First-principles data

Crystal, Symmetry, Functional, Remark, Formation enthalpy [eV atom⁻¹]
ScMg2TaO6, Pmm2, LDA, doubtful: it includes the strain energy of another functional's geometry, -3.0